DFT results

Calculations on tetragonal Sc3Ni2Zn (space group #123) with PET-OMat-S (machine-learned potential) yield a volume per atom of 16.8 Å³/atom.
Calculations on tetragonal In4AlAs5 (space group #119) with MACE-MPA-0+D3(BJ) (machine-learned potential) yield a volume per atom of 27.4 Å³/atom.